PBE predicts that orthorhombic CaBiO₂I [Cmcm] has a net moment of 0.00 μB/atom.